formula & symmetry & case & method & remark & electronic density of states near the Fermi level (within about 0.4 eV) [states/eV per atom] & spin polarisation near the Fermi level [%] & net magnetic moment of the simulation cell (spin only) [μB] & largest atomic spin magnetic moment [μB] \\
\hline
Heusler MnFe2Al & Fm-3m & Mo substituting for Fe, 1 in 16 & DFT-PBEsol & not the ground state & 0.921 & 65.85 & 14.79 & 2.094 \\